Calculated properties

Compound; Space group; System; Theory; Remark; Result
amorphous In-Ga mixed oxide with a molar In-to-Ga ratio of 2:1; -; "O atom (bonded to 3 In and 1 Ga; 2.85 Å from the defect) at interstitial H (charge -1; as H on metal; nearest metals In at 1.8 Å, In at 2.0 Å, Ga at 2.7 Å, In at 3.5 Å and In at 3.6 Å)"; LAK on r2SCAN geometries; "such values missed their lab check; a learned potential made the glass; usually not the lowest form at this charge; includes a lasting rearrangement of the glass"; ¹⁷O QCC (C_Q) -3.09 MHz
a single Co adatom on two layers of pseudomorphic Ir on Rh(111); -; -; transition-state theory on r2SCAN+rVV10 with PBEsol's prefactor; "not checked against measurements; the program warned about an electronic state; the slab's magnetism may be an artefact; the added element's arrangement is assumed"; "site-to-site jump frequency per path along the easiest direction at 25 °C 1.8e+09 s⁻¹; site-to-site jump frequency per path along the easiest direction at 100 °C 8e+09 s⁻¹; site-to-site jump frequency per path along the easiest direction at 250 °C 4.5e+10 s⁻¹; site-to-site jump frequency per path along the easiest direction at 400 °C 1.2e+11 s⁻¹"
InN:S (P6₃mc) with [S] = 4.5×10²⁰ cm⁻³ (1.39% of N sites); -; neutral dopants in a periodic supercell, undoped r2SCAN lattice parameters; r2SCAN; not checked against measurements; "average relative change in lattice parameter for an unconstrained cell 0.269 %; c-axis lattice strain upon cell relaxation 0.327 %; lattice strain ε⊥c for an unconstrained cell 0.240 %; dopant lattice expansion coefficient β = (Δa/a)/N 6.04 Å^3"
amorphous In-Zn mixed oxide with a molar In-to-Zn ratio of 1:5; -; "Zn atom (bonded to 4 O; to 5 O without the defect; 3.11 Å from the defect) at interstitial H (charge +1; as a hydroxyl; nearest metals Zn at 2.4 Å, Zn at 2.4 Å, Zn at 2.6 Å, Zn at 2.6 Å and In at 2.7 Å)"; HSE06 on r2SCAN geometries; "such values missed their lab check; a learned potential made the glass"; ⁶⁷Zn quadrupolar coupling constant C_Q -20.1 MHz
amorphous phosphosilicate with a 1:8 phosphorus-to-silicon atom ratio (represented by Si₃₂P₄O₇₄); -; reaction P-O + HBr → P-Br + H-O of one molecule with one P-O bond, P–O scission at a site chosen as representative, 1.55 Å bond, target P bound to 4 O, leaving-group O shared by 1 P and 1 Si with a bridging angle of 152°; r2SCAN on r2SCAN+rVV10 geometries; "barely checked against measurements; the glass is a bond-switching model; probably about 0.2 eV too low, to judge by coupled cluster on molecules"; "transition-state energy relative to the gas-phase molecule and pristine glass 2.68 eV; ΔE‡ relative to the molecule's lowest minimum beside the bond 2.42 eV"
tetragonal strontium titanate; I4/mcm; Ag dopant on a Ti site (Ag_Ti), spin-polarized, total moment 1 μB at charge state 0 and 2 μB at charge state -1; HISS; "one charge is never the lowest (negative U); depends on the cell's size; may include a distortion of the host itself; such values missed their lab check"; "energy released on relaxing charge state 0 from the equilibrium geometry of charge state -1 to its own 1.13 eV; Huang–Rhys factor S for relaxation in charge state 0 from the geometry of charge state -1 22; effective phonon energy ħΩ in charge state 0, along the 0/-1 configuration coordinate 44 meV; energy released on relaxing charge state -1 from the equilibrium geometry of charge state 0 to its own 1.29 eV; Huang–Rhys factor S for relaxation in charge state -1 from the geometry of charge state 0 24; effective phonon energy ħΩ in charge state -1, along the 0/-1 configuration coordinate 48 meV"
sapphire (alumina); -; Fe interstitial (Feᵢ), spin-polarized, total moment 1 μB at charge state -1 and 2 μB at charge state -2; HISS; "one charge is never the lowest (negative U); the spin is unsure; a lower electronic state was found; the carrier changes its orbital on the way; one vibration describes it poorly; from an extrapolated curve; such barriers missed their lab check, and real ones can be far lower"; activation barrier for capture of an electron at charge -1, Marcus model 0.06 eV
diffusion of the pair of substitutional Mo and a vacancy on Si sites along the (011) twin boundary in MnP-type NiSi; -; -; RPBE; not checked against measurements; E_segr vs the same defect in bulk NiSi (<0 = bound) -0.53 eV
O-vacancy defect near the interface of an amorphous La₂O₃ film on amorphous SiO₂; -; with the Fermi level at the a-La₂O₃ VBM and O₂ molecules as reference state, 1.6 Å into a-SiO₂ from interface 1, 2 silicon neighbors; HSE06; "one site in one model; a nearby site is lower; a lower state of another sort isn't counted; not checked against measurements"; E_form(q = +1) 4.81 eV
bimolecular gas-phase exchange WHF₅ + AlH₃ → WH₂F₄ + AlH₂F; -; -; transition-state theory with Eckart tunneling on ωB97M-V//ωB97X-D3(BJ); "not checked against measurements; in ωB97M-V at 300 °C it's limited by collisions, so only an upper bound; one step's saddle wasn't found in DFT; overstated, as the saddle lies below the reactants; the pair may be trapped as a complex"; "decadic logarithm of the reaction rate constant in cm³ per molecule per second at 100 °C in the high-pressure limit -9.4; decadic logarithm of the reaction rate constant in cm³ per molecule per second at 200 °C in the high-pressure limit -9.3; decadic logarithm of the reaction rate constant in cm³ per molecule per second at 300 °C in the high-pressure limit -9.3; decadic logarithm of the reaction rate constant in cm³ per molecule per second at 400 °C in the high-pressure limit -9.2"
amorphous In-Ga oxide (In:Ga = 1:5); -; "Ga atom (bonded to 4 O; 3.61 Å from the defect) at an O vacancy holding two H (charge +2; as one H on metal and a hydroxyl; the missing O was bonded to 1 In and 2 Ga; nearest metals Ga at 1.8 Å, Ga at 1.9 Å, In at 2.5 Å, Ga at 3.2 Å and Ga at 3.6 Å)"; LAK on r2SCAN geometries; "such values missed their lab check; a learned potential made the glass"; ⁷¹Ga quadrupolar coupling constant C_Q 24.8 MHz
gallium antimonide (GaSb); -; S dopant on a Sb site (S_Sb), charge +1, defect conc. 1E20 cm-3, w/o free-carrier scattering; r2SCAN + T-matrix and Boltzmann transport; "this method missed its lab check on dopants that give free carriers; the defect's scattering is probably a little low"; "κph at T = 200 K 36.8 W/m·K; κph at T = 400 K 19.7 W/m·K; κph at T = 600 K 13.0 W/m·K"
amorphous In-Ga mixed oxide with a molar In-to-Ga ratio of 1:1; -; "In atom (bonded to 5 O; 3.30 Å from the defect) at an O vacancy holding two H (charge 0; as two H on metals; the missing O was bonded to 3 Ga; nearest metals Ga at 1.6 Å, Ga at 2.1 Å, Ga at 2.4 Å, In at 3.3 Å and Ga at 3.4 Å)"; r2SCAN; "such values missed their lab check, which had only other elements; a learned potential made the glass; includes a lasting rearrangement of the glass"; "¹¹⁵In C_Q -172 MHz; asymmetry parameter of the nuclear quadrupole interaction 0.71"
HfZrO4; Pc; Al on Hf's site next to F on O's site, polar orthorhombic phase, Hf and Zr in alternate (001) planes, charge +1, spin 1/2, on the O site with 2 Hf and 1 Zr at a mean 2.11 Å, about C1 symmetry, nucleus: Al with 5 O at 1.84 to 1.96 Å, part of the defect, 1.96 Å from the atom with the most spin; DD-PBE0 on HSE06 geometries; "a lower, rearranged state exists; the isotropic part lacks core polarization"; "isotropic component of the aluminum-27 hyperfine interaction -24.0 MHz; b(²⁷Al) = (A∥ − A_iso)/2 0.93 MHz"
Sc-doped antipolar orthorhombic Pbca HfO₂ with 6.25% Sc on the cation sites and 1.56% charge-compensating O vacancies on the O sites; -; epitaxially strained to the (001) plane of the polar phase at -2% biaxial strain, in its own lowest-energy orientation, single Hf₃₀Sc₂O₆₃ SQS; r2SCAN+rVV10; -; "mean Bader net atomic charge on scandium 2.11 e; mean Bader net atomic charge on hafnium 2.73 e; mean Bader net atomic charge on oxygen -1.36 e"
hydrogenation of the surface acac ligand to Hacac* by NH₃*, leaving NH₂*, on Ir(100); -; Hacac: acetylacetone (enol), acac: acetylacetonate; optB88-vdW//rev-vdW-DF2; not checked against measurements; reaction energy with each species adsorbed separately -0.19 eV
bare (101̄0)-oriented GaN surface; -; ordered monolayer of the thiol C6H5F9S (R-SH → RS* + H*, R = 1H,1H,2H,2H-perfluorohexyl, H* on a surface anion), 2.03 molecules per square nanometre, with 1 in the computational cell; r2SCAN+rVV10 on rev-vdW-DF2 geometries; not checked against measurements; reaction energy per molecule relative to the uncoated surface and gas-phase molecules (negative = favorable) -3.50 eV
wurtzite-structure Zn₀.₆₇Mg₀.₃₃O with 2.08% cation-site occupancy by cerium and 2.08% charge-compensating metal-site vacancies; -; stress-free, single Zn₃₀Mg₁₆CeO₄₈ special quasirandom structure, collective polarization reversal through the hexagonal-BN-like intermediate; r2SCAN+rVV10; "this method missed its lab check; probably an upper bound; real films switch at far lower fields"; "theoretical intrinsic coercivity from the steepest slope of the polarization-reversal path, forward 12.0 MV/cm; intrinsic coercive field from the maximum slope of the switching path, backward 10.7 MV/cm"
gallium phosphide (GaP); -; Ru dopant on a Ga site (Ru_Ga), q = +1, no scattering by free electrons or holes; r2SCAN + T-matrix and Boltzmann transport; "this method missed its lab check on dopants that give free carriers; the defect's scattering is probably a little low"; "number density of defects degrading the 300 K lattice thermal conductivity by 10% 3.5e+19 cm⁻³; number density of defects degrading the 300 K lattice thermal conductivity by 50% 4.9e+20 cm⁻³"
additional N atom in a-TiSi; -; mean across supercells, equilibrium occupancy θ = 0.5 at the most stable site, ideal N₂ gas; PBEsol on rescaled r2SCAN geometries; "not checked against measurements; a learned potential made the glass"; "lg(p_gas/bar) at 25 °C -72.8; lg(p_gas/bar) at 100 °C -56.3; lg(p_gas/bar) at 400 °C -27.3"
niobium arsenide (NbAs); I4₁md; substrate-free layer, 0.68 nm thick, parallel to the (112) plane, 6 atomic layers thick, different top and bottom surfaces, ordered adsorption of O (3.2 atoms/nm²) on the Nb-terminated top only, conduction along [11̄0] at 300 K; r2SCAN; "not checked against measurements; magnetic here, unlike the bulk, perhaps spuriously; functionals differ widely on its moments; very sensitive to the Fermi level; for the clean film: gapped, so only thermal carriers conduct and the value is very unsure"; ballistic conductance normalised by that of the bare film for the same transport direction 1.29
breaking of the In-O bond in a cluster model of In₂O₃, In(OH)₂(H₂O)-OIn(OH)₂(H₂O), on reaction with H₂SO₄ in the aqueous phase; -; microsolvated by 3 additional H2O, c(preassociated etchant) = 1 mol/L, entering ligand first adds to the metal center; LC-ωPBE-D3(BJ)/SMD//B3LYP-D4; "this method missed its lab check; the metal has fewer neighbors than in many solids, so may react far more easily than its film; the metal may hold too few waters; ωB97M-V's barriers on metals are below measured ones; forms with a further bridge, which can be much lower, were left out"; per-bond log10 TST rate (rate in s⁻¹) for 1 M preassociated etchant at T = 25 °C 2.7
α-bismuth selenide; -; Zr dopant on a Bi site (Zr_Bi); r2SCAN+rVV10; -; "r_min(Zr–Se), charge state q = +1 2.69 Å; distance of the Zr atom from the lattice site, charge +1 0.15 Å"
hydrogenated amorphous silicon carbon nitride (SiCN:H) with 21 at.% H (model composition Si₄₆N₃₂C₂₆H₂₈); -; reaction Si-H + HCl → Si-Cl + H2 of one molecule with one Si-H bond, at one 1.49 Å bond picked for a low transition state and for a low product, with the attacked Si bonded to 1 H, 2 N and 1 C, and the leaving H to 1 Si; PBE0-D3(BJ) on r2SCAN+rVV10 geometries; "the same calculation in r2SCAN+rVV10 missed its lab check on reaction energies; the glass is a bond-switching model; this glass's gap and easiest reactions may be those of defects"; overall reaction energy from the separated molecule and glass to the reacted glass and gaseous by-product (negative if exothermic) -1.18 eV
an O vacancy with 2 N in place of 2 O beside it near the interface of amorphous SiO2 on amorphous InGaZnO4 (model 2); -; 0.5 Å into the amorphous InGaZnO4 from interface 2; r2SCAN; "one site in one model; shallow levels aren't counted; involves a charge at which two N have bonded as N2 or its anion; the defect moves or rebonds away from this site; includes a wider rearrangement of the stack"; stable charge state q at EF = EV (amorphous InGaZnO₄) 6 e
gallium arsenide (GaAs); -; La dopant on a Ga site (La_Ga), charge q = 0, with off-site relaxation of La; HSE06 (partly with r2SCAN force constants) + T-matrix; "not checked against measurements; from a small supercell, whose images affect the defect strongly; rough, as an atom is too loosely held to be harmonic"; lowest resonant phonon-scattering frequency, sharp or broad, from the scattering phase shifts 0.74 THz
the gas-phase dissociative ionization e⁻ + MnCp(C2Me2)(CO) → Mn(C2Me2)(CO)⁺ + Cp + 2 e⁻; -; C2Me2: 2-butyne; PBE0-D3(BJ)//ωB97X-D3(BJ); "not checked against measurements; a ground state's spin is unsure"; 0 K thermochemical threshold energy 8.91 eV
cluster-model (Si10, H-capped, (100)-like) edge Si(OH)₂-Si bond under oxidation by H₂O₂ with HF in aqueous solution; -; +3 explicit H2O, [preassociated etchant] = 1 M, stepwise oxidation; ωB97M-V/C-PCM//B3LYP-D4; "this method missed its lab check; the change with temperature is unreliable"; per-bond log10 TST rate (rate in s⁻¹) for 1 M preassociated etchant at T = 80 °C -2.2
the gas-phase dissociative electron attachment e⁻ + LaCl2(OSiMe3) → LaCl2 + OSiMe3⁻; -; -; CCSD(T)//ωB97X-D3(BJ); not checked against measurements; 0 K thermochemical threshold energy 2.82 eV
monoclinic hafnium oxide; P2₁/c; Y–F defect pair (Y_Hf–F_O), charge +1, spin 1/2, on the O site with 3 Hf at a mean 2.08 Å, about C1 symmetry, nucleus: O with 2 Hf at 2.13 to 2.15 Å and 1 Y at 2.40 Å, with the most spin; r2SCAN on HSE06 geometries; in a test radical the isotropic part was over 25% off the all-electron value; "isotropic ¹⁷O hyperfine constant A_iso -76.6 MHz; ¹⁷O anisotropic hfi parameter (A∥ − a)/2 -93.4 MHz"
Cl substituting for Ti at the coincidence interface of C54 TiSi2(001) with N-terminated TiN(111); -; one solute atom per 1.38 nm², matched at 7:19 surface cells, rotated by 4.2°, TiN strained by -3.1% and -3.6%, with a the shortest axis and c the longest; PBEsol; "not checked against measurements; an idealized interface, with no sites tried inside the TiN; the solute relaxes over 1 Å off that site"; ΔE_seg for the lowest-energy segregation site, bulk TiSi₂ substitutional reference (negative = attractive) -2.63 eV
a-InGaZnO (In:Ga:Zn = 2:1:1); -; "O atom (bonded to 3 In; to 4 In without the defect; 1.91 Å from the defect) at interstitial H (charge -1; as a hydroxyl; nearest metals In at 2.4 Å, Ga at 2.5 Å, In at 2.8 Å, In at 2.8 Å and In at 3.2 Å)"; LAK on r2SCAN geometries; "such values missed their lab check; a learned potential made the glass; it may ionize in a larger cell; metals trap two of the electrons, and in HSE06 such forms are almost never as stable as charge +1; includes a lasting rearrangement of the glass"; ¹⁷O QCC (C_Q) 2.02 MHz